DFT results

Formula  System  Method  Remark  IR band intensity per simulation cell (sum over both field directions parallel to the surface) [km/mol]
low-cristobalite SiO₂(101) (single-silanol coverage: 4.9 nm⁻²)  band of the Si-O stretch of OH bonded to Si (mixed with the motion of the slab's own bonds; bend of OH bonded to Si; 5 modes per cell) at the reacting site before the step Hf-O-H* + TiCl4 → Hf-O-TiCl3* + HCl (earlier: HfCl4 binds at O-H and loses Cl as HCl, then H2O replaces the grafted group's Cl with OH, releasing HCl (three times)), 1.6 nm² cell  GGA-PBEsol  not checked against measurements; rough, from few k-points  400